Simulation summary

We ran DFT (LDA) on the (1 1 0) CoAl₃ surface (P4/mmm) (7.8 Å thick film) (remark: doubtful: it includes the strain energy of another functional's geometry) and found that its surface energy γ is 1.87 J/m^2.